- Y4HfN5 (I4/m), interstitial Br: DFT (r2SCAN) (remark: with one N atom pushed out of its site) relaxation volume Ω$_{rel}$ of an interstitial bromine atom 25.8 Å^3
- scandium carbide Sc$_{3}$C$_{4}$ (#128), bromine in an interstitial position (Br$_\text{i}$): DFT (r2SCAN) (remark: with one C atom pushed out of its site) relaxation volume Ω$_{rel}$ of an interstitial bromine atom 29.6 Å^3
- α-divanadium carbide, bromine in an interstitial position (Br$_\text{i}$): DFT (r2SCAN) relaxation volume Ω$_{rel}$ of an interstitial bromine atom 18.1 Å^3, Δμ$_{tot}$ of the cell upon incorporation of a single Br atom 0.00 Bohr magnetons
- strontium gadolinium oxide SrGd$_{2}$O$_{4}$ (#62), bromine in an interstitial position (Br$_\text{i}$): DFT (r2SCAN) (remark: with one O atom pushed out of its site) relaxation volume Ω$_{rel}$ of an interstitial bromine atom 30.6 Å^3
- Hf2Al4C5 (R-3m), interstitial Br: DFT (r2SCAN) (remark: with one C atom pushed out of its site) relaxation volume Ω$_{rel}$ of an interstitial bromine atom 28.0 Å^3